1. Ru(0001) with Al in a quarter of its top layer: r2SCAN+rVV10 (remark: the slab's magnetism may be an artefact; the added element's arrangement is assumed) work function 4.96 eV